Computed values

Q: What does detailed balance with unit sticking on rev-vdW-DF2 give for Ir(C2H4)2Cp adsorbed on Si-terminated IrSi(011) (axes b < a < c) (remark: this method missed its lab check on binding energies; an adsorbed state has a lower form, perhaps behind a barrier)?
A: The log10 of the desorption rate constant in s⁻¹ (200 °C) is 7.1, the log10 of the desorption rate constant in s⁻¹ (300 °C) is 9.0 and the log10 of the desorption rate constant in s⁻¹ (400 °C) is 10.3.

Q: What does detailed balance with unit sticking on rev-vdW-DF2 give for AlHI2/Mo(110) (remark: this method missed its lab check on binding energies; a bond is so stretched that an adsorbate may be little more than its pieces; some starts fell apart, so it may be short-lived)?
A: The log10 of the desorption rate constant in s⁻¹ (200 °C) is -26.8, the log10 of the desorption rate constant in s⁻¹ (300 °C) is -19.2 and the log10 of the desorption rate constant in s⁻¹ (400 °C) is -13.8.

Q: What does detailed balance with unit sticking on RPBE//rev-vdW-DF2 give for AlH3 adsorbate on the aluminum-terminated (001) face of θ-CuAl2 (remark: the same calculation in rev-vdW-DF2 missed its lab check on binding energies)?
A: The log10 of the desorption rate constant in s⁻¹ (200 °C) is 0.9, the log10 of the desorption rate constant in s⁻¹ (300 °C) is 3.7 and the log10 of the desorption rate constant in s⁻¹ (400 °C) is 5.6.

Task: estimate the detailed balance with unit sticking on optB88-vdW//rev-vdW-DF2 result for CpH adsorbed on Al/Sc-terminated Al3Sc(111) (remark: the same calculation in rev-vdW-DF2 missed its lab check on binding energies).
Answer: log10 of the desorption rate constant in s⁻¹ (200 °C) 5.5, log10 of the desorption rate constant in s⁻¹ (300 °C) 7.6 and log10 of the desorption rate constant in s⁻¹ (400 °C) 9.0

Task: estimate the detailed balance with unit sticking on optB88-vdW//rev-vdW-DF2 result for SiHI3 adsorbed on Si-terminated CoSi2(111) (remark: the same calculation in rev-vdW-DF2 missed its lab check on binding energies).
Answer: log10 of the desorption rate constant in s⁻¹ (200 °C) 9.5, log10 of the desorption rate constant in s⁻¹ (300 °C) 10.8 and log10 of the desorption rate constant in s⁻¹ (400 °C) 11.7

Q: What does detailed balance with unit sticking on RPBE//rev-vdW-DF2 give for CH3CHCH2/Ru(10-11) (remark: the same calculation in rev-vdW-DF2 missed its lab check on binding energies)?
A: The log10 of the desorption rate constant in s⁻¹ (200 °C) is 11.4, the log10 of the desorption rate constant in s⁻¹ (300 °C) is 12.5 and the log10 of the desorption rate constant in s⁻¹ (400 °C) is 13.2.

Task: estimate the detailed balance with unit sticking on r²SCAN+rVV10//rev-vdW-DF2 result for N2O/Rh(111) (remark: the same calculation in rev-vdW-DF2 missed its lab check on binding energies; the slab's lower magnetic state isn't used).
Answer: log10 of the desorption rate constant in s⁻¹ (200 °C) 8.1, log10 of the desorption rate constant in s⁻¹ (300 °C) 9.5 and log10 of the desorption rate constant in s⁻¹ (400 °C) 10.5

Task: estimate the detailed balance with unit sticking on optB88-vdW//rev-vdW-DF2 result for HCHO on the Si-terminated C49-TiSi2(021) surface (a < c < b) (remark: the same calculation in rev-vdW-DF2 missed its lab check on binding energies; the surface itself rearranges).
Answer: log10 of the desorption rate constant in s⁻¹ (200 °C) -2.3, log10 of the desorption rate constant in s⁻¹ (300 °C) 1.2 and log10 of the desorption rate constant in s⁻¹ (400 °C) 3.5

Q: What does detailed balance with unit sticking on optB88-vdW//rev-vdW-DF2 give for HF/W(110) (remark: the same calculation in rev-vdW-DF2 missed its lab check on binding energies)?
A: The log10 of the desorption rate constant in s⁻¹ (200 °C) is 11.0, the log10 of the desorption rate constant in s⁻¹ (300 °C) is 11.5 and the log10 of the desorption rate constant in s⁻¹ (400 °C) is 11.8.

Task: estimate the detailed balance with unit sticking on optB88-vdW//rev-vdW-DF2 result for atomic I adsorbed on Si-terminated hexagonal MoSi2(10-11) (remark: the same calculation in rev-vdW-DF2 missed its lab check on binding energies; the surface itself rearranges).
Answer: log10 of the desorption rate constant in s⁻¹ (200 °C) -13.8, log10 of the desorption rate constant in s⁻¹ (300 °C) -8.9 and log10 of the desorption rate constant in s⁻¹ (400 °C) -5.5

Task: estimate the detailed balance with unit sticking on r²SCAN+rVV10//rev-vdW-DF2 result for MoO2I adsorbed on Si-terminated Mo3Si(110) (remark: the same calculation in rev-vdW-DF2 missed its lab check on binding energies).
Answer: log10 of the desorption rate constant in s⁻¹ (200 °C) -32.3, log10 of the desorption rate constant in s⁻¹ (300 °C) -23.3 and log10 of the desorption rate constant in s⁻¹ (400 °C) -17.1

Task: estimate the detailed balance with unit sticking on RPBE//rev-vdW-DF2 result for O2/Ir(211) (remark: the same calculation in rev-vdW-DF2 missed its lab check on binding energies).
Answer: log10 of the desorption rate constant in s⁻¹ (200 °C) -4.0, log10 of the desorption rate constant in s⁻¹ (300 °C) -0.4 and log10 of the desorption rate constant in s⁻¹ (400 °C) 2.0

Task: estimate the detailed balance with unit sticking on r²SCAN+rVV10//rev-vdW-DF2 result for SiO on Al/Ir-terminated IrAl(110) (remark: the same calculation in rev-vdW-DF2 missed its lab check on binding energies; a pose that displaces a surface atom is lower).
Answer: log10 of the desorption rate constant in s⁻¹ (200 °C) -18.2, log10 of the desorption rate constant in s⁻¹ (300 °C) -12.3 and log10 of the desorption rate constant in s⁻¹ (400 °C) -8.1

Q: What does detailed balance with unit sticking on rev-vdW-DF2 give for CH3C(CH3)O/Ni(111) (remark: this method missed its lab check on binding energies)?
A: The log10 of the desorption rate constant in s⁻¹ (200 °C) is 10.3, the log10 of the desorption rate constant in s⁻¹ (300 °C) is 11.7 and the log10 of the desorption rate constant in s⁻¹ (400 °C) is 12.6.

Q: What does detailed balance with unit sticking on rev-vdW-DF2 give for Al(N(CH3)2)I2 adsorbate on Al3Ti(110) with Al termination (remark: this method missed its lab check on binding energies)?
A: The log10 of the desorption rate constant in s⁻¹ (200 °C) is -9.4, the log10 of the desorption rate constant in s⁻¹ (300 °C) is -4.5 and the log10 of the desorption rate constant in s⁻¹ (400 °C) is -1.1.

Task: estimate the detailed balance with unit sticking on optB88-vdW//rev-vdW-DF2 result for SiCl2F2/δ-Ni2Si(100) (Ni-terminated, axes b < a < c) (remark: the same calculation in rev-vdW-DF2 missed its lab check on binding energies).
Answer: log10 of the desorption rate constant in s⁻¹ (200 °C) 9.0, log10 of the desorption rate constant in s⁻¹ (300 °C) 10.2 and log10 of the desorption rate constant in s⁻¹ (400 °C) 11.1

Task: estimate the detailed balance with unit sticking on RPBE//rev-vdW-DF2 result for C2H2 adsorbed on Al/Ni-terminated NiAl(110) (remark: the same calculation in rev-vdW-DF2 missed its lab check on binding energies).
Answer: log10 of the desorption rate constant in s⁻¹ (200 °C) 2.0, log10 of the desorption rate constant in s⁻¹ (300 °C) 4.7 and log10 of the desorption rate constant in s⁻¹ (400 °C) 6.5

Task: estimate the detailed balance with unit sticking on rev-vdW-DF2 result for CO adsorption on Ru/Si-terminated CsCl-type RuSi(110) (remark: this method missed its lab check on binding energies).
Answer: log10 of the desorption rate constant in s⁻¹ (200 °C) -2.3, log10 of the desorption rate constant in s⁻¹ (300 °C) 0.8 and log10 of the desorption rate constant in s⁻¹ (400 °C) 3.0

Q: What does detailed balance with unit sticking on r²SCAN+rVV10//rev-vdW-DF2 give for CoH(PF3)4 adsorbed on Co/Si-terminated CoSi(100) (remark: the same calculation in rev-vdW-DF2 missed its lab check on binding energies; the slab's lower magnetic state isn't used)?
A: The log10 of the desorption rate constant in s⁻¹ (200 °C) is 8.9, the log10 of the desorption rate constant in s⁻¹ (300 °C) is 10.4 and the log10 of the desorption rate constant in s⁻¹ (400 °C) is 11.4.

Q: What does detailed balance with unit sticking on RPBE//rev-vdW-DF2 give for CuO/Cu(111) (remark: the same calculation in rev-vdW-DF2 missed its lab check on binding energies)?
A: The log10 of the desorption rate constant in s⁻¹ (200 °C) is -16.0, the log10 of the desorption rate constant in s⁻¹ (300 °C) is -10.3 and the log10 of the desorption rate constant in s⁻¹ (400 °C) is -6.4.

Q: What does detailed balance with unit sticking on rev-vdW-DF2 give for SiF4 adsorbate on NbSi2(10-12), Si-terminated (remark: this method missed its lab check on binding energies)?
A: The log10 of the desorption rate constant in s⁻¹ (200 °C) is 12.9, the log10 of the desorption rate constant in s⁻¹ (300 °C) is 13.2 and the log10 of the desorption rate constant in s⁻¹ (400 °C) is 13.3.

Task: estimate the detailed balance with unit sticking on r²SCAN+rVV10//rev-vdW-DF2 result for CH3C(CH3)O adsorbed on Al-terminated γ-TiAl(110) (remark: the same calculation in rev-vdW-DF2 missed its lab check on binding energies; the slab's lower magnetic state isn't used).
Answer: log10 of the desorption rate constant in s⁻¹ (200 °C) 2.1, log10 of the desorption rate constant in s⁻¹ (300 °C) 5.0 and log10 of the desorption rate constant in s⁻¹ (400 °C) 7.0

Task: estimate the detailed balance with unit sticking on rev-vdW-DF2 result for CH3C(CH2)CH3 adsorbed on Al-terminated RuAl(100) (remark: this method missed its lab check on binding energies).
Answer: log10 of the desorption rate constant in s⁻¹ (200 °C) 8.7, log10 of the desorption rate constant in s⁻¹ (300 °C) 10.2 and log10 of the desorption rate constant in s⁻¹ (400 °C) 11.2

Q: What does detailed balance with unit sticking on rev-vdW-DF2 give for CH3I on N-terminated ε-TaN(10-11) (remark: this method missed its lab check on binding energies)?
A: The log10 of the desorption rate constant in s⁻¹ (200 °C) is 0.0, the log10 of the desorption rate constant in s⁻¹ (300 °C) is 2.6 and the log10 of the desorption rate constant in s⁻¹ (400 °C) is 4.4.

Q: What does detailed balance with unit sticking on rev-vdW-DF2 give for MoCl5 adsorbed on Si-terminated Mo5Si3(110) (remark: this method missed its lab check on binding energies)?
A: The log10 of the desorption rate constant in s⁻¹ (200 °C) is -21.5, the log10 of the desorption rate constant in s⁻¹ (300 °C) is -14.4 and the log10 of the desorption rate constant in s⁻¹ (400 °C) is -9.5.

Task: estimate the detailed balance with unit sticking on RPBE//rev-vdW-DF2 result for AlCpI2 adsorbed on Al-terminated Al3Ta(110) (remark: the same calculation in rev-vdW-DF2 missed its lab check on binding energies).
Answer: log10 of the desorption rate constant in s⁻¹ (200 °C) 6.4, log10 of the desorption rate constant in s⁻¹ (300 °C) 8.4 and log10 of the desorption rate constant in s⁻¹ (400 °C) 9.7

Task: estimate the detailed balance with unit sticking on r²SCAN+rVV10//rev-vdW-DF2 result for MoO2* on the Mo/N-terminated β-Mo2N(001) surface (remark: the same calculation in rev-vdW-DF2 missed its lab check on binding energies).
Answer: log10 of the desorption rate constant in s⁻¹ (200 °C) -50.3, log10 of the desorption rate constant in s⁻¹ (300 °C) -38.3 and log10 of the desorption rate constant in s⁻¹ (400 °C) -29.9

Q: What does detailed balance with unit sticking on optB88-vdW//rev-vdW-DF2 give for cyclo[C(CH3)(SiCl3)CHCHCHCH] on the Si termination of PtSi(011) (axis setting b < a < c) (remark: the same calculation in rev-vdW-DF2 missed its lab check on binding energies)?
A: The log10 of the desorption rate constant in s⁻¹ (200 °C) is 0.6, the log10 of the desorption rate constant in s⁻¹ (300 °C) is 3.9 and the log10 of the desorption rate constant in s⁻¹ (400 °C) is 6.1.

Task: estimate the detailed balance with unit sticking on optB88-vdW//rev-vdW-DF2 result for Ni(CH2CHCH2)2 adsorbed on Ni/Si-terminated NiSi(111) (remark: the same calculation in rev-vdW-DF2 missed its lab check on binding energies).
Answer: log10 of the desorption rate constant in s⁻¹ (200 °C) -15.6, log10 of the desorption rate constant in s⁻¹ (300 °C) -9.7 and log10 of the desorption rate constant in s⁻¹ (400 °C) -5.6

Task: estimate the detailed balance with unit sticking on r²SCAN+rVV10//rev-vdW-DF2 result for Si-terminated TiSi(210) (lattice constants b < c < a) with adsorbed SiI3CH3 (remark: the same calculation in rev-vdW-DF2 missed its lab check on binding energies; an adsorbate has partly split; some starts fell apart, so it may be short-lived).
Answer: log10 of the desorption rate constant in s⁻¹ (200 °C) -2.1, log10 of the desorption rate constant in s⁻¹ (300 °C) 1.2 and log10 of the desorption rate constant in s⁻¹ (400 °C) 3.5